We ran DFT-r2SCAN on monoclinic Ga$_2$Ag$_2$STe$_3$ [No. 5] (under 3 GPa pressure) (remark: without LO-TO splitting) and found that its highest optical phonon frequency at Γ is 342 1/cm.

When rhombohedral Cs$_4$AsI [No. 166] is calculated with DFT (LDA), the computed VBM–CBM gap is 0.00 eV.

When IrPt2Al2 [P-3m1] is calculated with vdW-DF-cx, the atomic volume is 15.3 Å^3/atom.

When orthorhombic AuMo [No. 59] (at the lattice parameters of TaAu) is calculated with DFT-r2SCAN (remark: doubtful), the Fermi-surface average of v$_F$ is 3.721 10⁵ m/s.

When rhombohedral Al$_4$InAsSb$_4$ [No. 160] ([11-20] axis strained uniaxially by -1.5%) is calculated with DFT-r2SCAN, the strain energy is 1.727 meV/atom and the uniaxial stress (tension positive) is -1.275 GPa.

We ran r2SCAN+D3(BJ) on L12 CuAu$_3$ and found that its Fermi-surface average of v$_F$ is 9.031 10⁵ m/s.

When infinite-layer CuCaO$_2$ (under uniaxial strain of +1.5% in the [110] direction, other dimensions fixed) is calculated with DFT (LDA), the N(E) within ~0.2 eV of E$_F$ is 0.176 states/eV per atom, the Fermi-surface average of v$_F$ is 6.657 10⁵ m/s, the strain energy is 2.777 meV/atom and the uniaxial stress (tension positive) is 5.732 GPa.

When cubic CuAu$_7$ [No. 225] is calculated with vdW-DF3-opt1, the lowest zone-center optical phonon frequency (negative if imaginary) is 37.35 1/cm.

When tetragonal Pt$_3$Nb$_2$ [No. 139] is calculated with SCAN+rVV10, the atomic volume is 16.1 Å^3/atom.

We ran HISS on cubic Ge$_3$Sb$_4$ [No. 227] and found that its computed VBM–CBM gap is 0.00 eV.

We ran B1WC on orthorhombic BaP [No. 71] and found that its atomic volume is 33.8 Å^3/atom.

When monoclinic Ru$_2$NbTi [No. 12] is calculated with DFT-PBEsol, the atomic volume is 14.8 Å^3/atom.